Q: What does HSE06-D3//r2SCAN+rVV10 give for CF4/bixbyite-In2O3(111) (clean surface) (coverage 0.56 per nm², intact) (remark: not checked against measurements)?
A: The binding energy to the surface (negative if bound) is -0.23 eV.

Task: estimate the transition-state theory on optB88-vdW//r2SCAN+rVV10 result for the reaction Mo(MeCp)(CO)2(NO) → O* + C8H7MoNO2* (Mo(MeCp)(CO)2(NO) = dicarbonyl(methylcyclopentadienyl)(nitrosyl)molybdenum) at a full inhibitor layer of (dimethylamino)trimethylsilane (bound by SiMe3(NMe2) → SiC5H14N* + ½ H2; 2.0 per nm²) on bare W(110) (1.48 nm² cell, gas at 10 Pa) (remark: not checked against measurements; from a constrained structure, not a true saddle; the inhibitors move aside, over an unknown barrier; the top may be a constrained point on the way into the layer; with estimated vibrations).
Answer: log10(net TOF / s⁻¹) at 150 °C, without competing reactions -3.9, log10(net TOF / s⁻¹) at 250 °C, without competing reactions -4.1 and log10(net TOF / s⁻¹) at 350 °C, without competing reactions -4.2

Q: What does DFT (r2SCAN) give for an O atom (bonded to 1 Ga and 2 Zn; 3.38 Å from the defect) at interstitial H (charge +1; as a hydroxyl; nearest metals Zn at 2.4 Å, In at 2.4 Å, In at 2.7 Å, In at 2.8 Å and In at 3.0 Å) in In-Ga-Zn oxide (amorphous, 4:2:3 metal atomic ratio) (remark: not checked against measurements; a learned potential made the glass; without the cell's charged background, about 0.2 eV higher per unit of positive charge; with the core hole its sign may differ)?
A: The initial-state ΔBE(O 1s) vs. the O mean in the defect-free film is -0.13 eV and the change in the atom's initial-state O 1s binding energy on introducing the defect is 0.03 eV.

Q: What does LC-ωPBE-D3(BJ)/SMD//B3LYP-D4 give for the aqueous cleavage of the Si-N bond of SiF2-NH in the ring SiF2NH(SiH2NH)2 (a cluster model of silicon nitride) by F⁻ (3 further explicit waters, etchant at 1 mol/L, an alternative to the lowest path found, associative path) (remark: this method missed its lab check; ωB97M-V's Si-N barriers are far below those from measured etch rates)?
A: The activation free energy at 25 °C (largest rise from the reactants or any earlier minimum) is 76.5 kJ/mol.

Q: What does r2SCAN on r2SCAN+rVV10 geometries give for a free-standing (100) film of 6 cation layers cut from polar orthorhombic (Pca21) Hf0.5Zr0.5O2 (polar axis c, Hf and Zr in alternate planes, with 2 H2O taken up on each face per 26 Å² cell) (remark: not checked against measurements)?
A: The E_form from bulk monoclinic P21/c and free molecular H2O at 0 K is 28.8 meV per cation and the E_rel of the parent crystal (reference: bulk monoclinic P21/c) is 54.6 meV per cation.

Task: estimate the PBE0-D3(BJ) on r2SCAN+rVV10 geometries result for the reaction Si-C + NH3 → Si-NH2 + H-C of one molecule with one Si-C bond in amorphous Si-O-C network in which 9% of the atoms are C and none are H (model stoichiometry Si42C10O64) (at one 1.89 Å bond picked as typical, with the attacked Si bonded to 3 O and 1 C, and the leaving C to 4 Si at angles of 107°, 114° and 117° to the bond) (remark: the same calculation in r2SCAN+rVV10 missed its lab check on reaction energies; the glass is a bond-switching model).
Answer: energy of reaction from the separated gas molecule and glass, negative when energetically favored 1.66 eV

Q: What does RPBE on rescaled rev-vdW-DF2 geometries give for Si in place of one Ta atom 0.8 Å below the Si-terminated TaSi2(10-12) surface (Si relaxes off the site) (remark: the same calculation in rev-vdW-DF2 missed its lab check on pure metals)?
A: The energy to replace one tantalum atom with silicon using the elemental solids as reservoirs is 2.48 eV and the segregation energy ΔE_seg referenced to a like site 4.2 Å beneath the surface (negative values favour this site) is -1.42 eV.

Q: What does r2SCAN+rVV10 give for wurtzite AlN doped with 8.33% In on the cation sites ((0001) film at -1% biaxial strain, one quasi-random Al44In4N48 cell, uniform polarization reversal through the layered hexagonal structure)?
A: The transition-state cell volume normalised by the number of cation sites is 19.17 Å³, the c/a ratio at the transition state is 1.476 and the calculated band gap Eg (at the transition state) is 3.56 eV.

Q: What does optB86b-vdW give for the MoSSe/MoSe2 van der Waals bilayer (AbA CbC, upper layer ordered Se-Mo-S from the interface) (sites lettered from the bottom, anions in capitals, strained to a common lattice) (remark: not checked against measurements)?
A: The valence band edge referenced to the upper vacuum level is -6.050 eV and the EC − E_vac,top is -4.784 eV.

Task: estimate the DD-PBE0 result for a substitutional chlorine impurity (Cl_O) in amorphous In-Ga-Zn-O of composition In:Ga:Zn = 3:1:1 (at an O site originally bonded to Ga at 1.83 Å, In at 2.07 Å, In at 2.20 Å, Fermi level at the conduction band minimum, against ½Cl2 and ½O2) (remark: a learned potential made the glass; not checked against measurements; one site in one model).
Answer: formation energy at charge +1 1.92 eV

Q: What does r2SCAN+rVV10 give for a surface Al atom (bonded to 3 O, and to Ru of the adsorbate; 0.5 Å above the adsorbate-free surface's top heavy atom) beside intact adsorbed Ru(EtCp)2 on bare (0001) surface of α-Al2O3 (coverage 0.73 per nm²)?
A: The smallest bond length d(Al–O) is 1.73 Å, the maximum bond distance r_max(Al–O) is 1.74 Å and the Al–Ru(ads) bond length is 2.96 Å.

Task: estimate the DFT (r2SCAN) result for the prismatic stacking fault on (11-20) in CdS (P6_3mc, #186) (with a shift of 1/2[1-101], repeated every 29 Å) (remark: not checked against measurements).
Answer: calculated bandgap of the fault-free crystal 1.640 eV

Q: What does optB88-vdW//rev-vdW-DF2 give for MoH2(cyclo[CCHCHCHCH])Cp adsorbed on Mo(321) (remark: the same calculation in rev-vdW-DF2 missed its lab check; some starts fell apart, so it may be short-lived)?
A: The E_form (ref. Mo(s), CH4(g), H2(g)) is 6.94 eV.

Task: estimate the DFT (r2SCAN) result for an O atom (neighbours Ga at 1.86 Å (which has 4 O), Ga at 1.89 Å (3 O), Zn at 1.96 Å (4 O); 2.89 Å from the defect) at an O vacancy (charge +1; the missing O was bonded to 1 Ga and 2 Zn; nearest metals Ga at 1.8 Å, Zn at 2.1 Å, Zn at 2.1 Å, Zn at 3.2 Å and Zn at 3.5 Å) in a-InGaZnO4 (cooling rate 3 K/ps) (remark: not checked against measurements; a learned potential made the glass; this form is never the stable one in HSE06).
Answer: ¹⁷O Fermi contact term -68.9 MHz, smallest-magnitude principal component of the oxygen-17 hyperfine interaction -59.0 MHz, intermediate-magnitude principal component of the oxygen-17 hyperfine interaction -59.3 MHz and principal ¹⁷O HFCC (largest in magnitude) -88.2 MHz

Q: What does ωB97M-V//PBE0-D3(BJ) give for the gas-phase reaction As(NEt2)3 → As(NHEt)(NEt2)2 + C2H4 (remark: not checked against measurements)?
A: The enthalpy of reaction at 298 K is 74.2 kJ/mol, the ΔrG (298 K, 1 bar) is 22 kJ/mol, the ΔrG (500 K, 1 bar) is -13 kJ/mol and the ΔrG (700 K, 1 bar) is -48 kJ/mol.

Task: estimate the r2SCAN+rVV10 result for a surface O atom (bonded to 3 Hf, and to Mo of the adsorbate; 1.0 Å below the adsorbate-free surface's top heavy atom) beside the adsorbed product of the step O-H* + MoCl5 → O-MoCl4* + HCl on hydroxyl-covered monoclinic HfO2(-111) with OH densities of 2.3 nm⁻² (terminal) and 2.3 nm⁻² (bridging) (coverage 0.76 per nm²) (remark: the product may have lower forms).
Answer: smallest bond length d(O–Hf) 2.22 Å, maximum bond distance r_max(O–Hf) 2.40 Å and O–Mo(ads) bond length 2.08 Å

Q: What does ωB97M-V/SMD//B3LYP-D4 with 12 explicit outer waters plus a DLPNO-CCSD(T) correction found without them give for the dissociation step [Au(H2O)2]⁺ = [Au(OH)(H2O)] + H⁺ (aqueous) (remark: the same calculation in ωB97M-V/SMD missed its lab check; the method's mean absolute error on like measurements is 1.9 log units)?
A: The −log Ka at 25 °C is 2.9.

Task: estimate the RPBE ΔSCF on r2SCAN+rVV10 geometries result for a C atom (bonded to 3 H and C; one of 10 alike) of gaseous bis(pentamethylcyclopentadienyl)strontium (Sr(C5Me5)2) (isolated molecule) (remark: its lab check passed, but lacked some of these elements).
Answer: vacuum-referenced C 1s core-level binding energy calibrated against one experimental peak 290.10 eV and shift in C 1s core ionisation energy relative to carbon attached to 4 H in CH4 gas -0.74 eV

Q: What does ωB97M-V/SMD//B3LYP-D4 give for the hydrolysis of the Si–O bond of Si(CH3)3-OCH2CH3 in aqueous solution (3 further explicit waters, in pure water, direct path with no adduct) (remark: this method missed its lab check)?
A: The G_rel of the reactant complex (RC) at 25 °C, with the infinitely separated reactants set to zero is 18.8 kJ/mol, the free-energy barrier from the separated reactants for forming one Si–O bond and cleaving another Si–O bond with 4 hydrogen transfers at 25 °C is 144.8 kJ/mol and the relative free energy of the product complex (PC) at 25 °C, with the sum of the isolated reactants set to zero is 14.2 kJ/mol.

Task: estimate the PBEsol + Kubo-Greenwood result for randomly placed interstitial B atoms in Ti (P63/mmc) (3.1 per 100 lattice sites, atoms at rest, averaged over directions) (remark: not checked against measurements).
Answer: ρ0 81.9 μΩ cm and residual electrical resistivity normalized by defect concentration 26 μΩ cm per % of sites

Task: estimate the ωB97M-V//ωB97X-D3(BJ) result for gaseous NbI4⁻ (anion of: niobium tetraiodide).
Answer: multiplicity of the electronic ground state 3

Q: What does r2SCAN+rVV10 give for the reaction Al-N + H2O → Al-OH + H-N of one molecule with one Al-N bond in Al3O3N with an amorphous structure (at one 1.78 Å bond picked as typical, with the attacked Al bonded to 2 O and 2 N, and the leaving N to 4 Al at angles of 94°, 110° and 116° to the bond) (remark: this method missed its lab check on reaction energies; a learned potential made the glass; other bonds change too; the search is unsure in glasses with a metal; the attacked bond doesn't fully break)?
A: The ΔG_rxn (25 °C, each gas at 1 bar) is 1.23 eV, the ΔG_rxn (400 °C, each gas at 1 bar) is 1.90 eV and the ΔG_rxn (900 °C, each gas at 1 bar) is 2.75 eV.

Q: What does r2SCAN-D4//ωB97X-D3(BJ) give for the gas-phase dissociative ionization e⁻ + RhCp(C2H4)(CO) → RhCp(C2H4) + CO⁺ + 2 e⁻ (remark: not checked against measurements)?
A: The thermochemical onset at 0 K is 16.27 eV.

Q: What does r2SCAN+rVV10 give for interstitial Ru in monoclinic As2Se3 (P21/c) (remark: the spin is unsure; a lower state may be missing)?
A: The local magnetic moment on the Ru atom in charge state -1, within its PAW sphere is 0.48 μ_B.